r2SCAN+rVV10 gives Bi6/Ir(111) (lowest flat-lying form) a d_min(Bi-Bi) in the cluster of 3.26 Å, a shortest adsorbate–Ir(surface) distance of 2.64 Å, an overall charge state of the cluster from Bader charge analysis of 2.49 e, a net Hirshfeld spin moment of the cluster of 0.0 μ_B and a metal–support adhesion energy of the whole cluster, with the free cluster held in its adsorbed shape (positive if bound) of 19.33 eV.
r2SCAN+rVV10 predicts that Bi_2 cluster on 1L-WS2 (lowest flat-lying form) has a d_min(Bi-Bi) in the cluster of 2.67 Å, a shortest adsorbate–S(surface) distance of 3.59 Å, an overall charge state of the cluster from Bader charge analysis of 0.11 e, a net Hirshfeld spin moment of the cluster of 0.0 μ_B and a metal–support adhesion energy of the whole cluster, with the free cluster held in its adsorbed shape (positive if bound) of 0.39 eV.
r2SCAN+rVV10 predicts that a 2-atom Bi cluster on bare WC(0001), ending in W (lowest flat-lying form) has a d_min(Bi-Bi) in the cluster of 3.36 Å, a shortest adsorbate–W(surface) distance of 2.81 Å, an overall charge state of the cluster from Bader charge analysis of -0.41 e, a net Hirshfeld spin moment of the cluster of 0.0 μ_B and a metal–support adhesion energy of the whole cluster, with the free cluster held in its adsorbed shape (positive if bound) of 7.00 eV.
PBEsol gives a 2-atom Bi cluster on bare β-Mo2N(001) (lowest heaped or upright form) a d_min(Bi-Bi) in the cluster of 2.89 Å, a shortest adsorbate–N(surface) distance of 2.52 Å, an overall charge state of the cluster from Bader charge analysis of -0.21 e, a net Hirshfeld spin moment of the cluster of 1.6 μ_B and a metal–support adhesion energy of the whole cluster, with the free cluster held in its adsorbed shape (positive if bound) of 1.63 eV.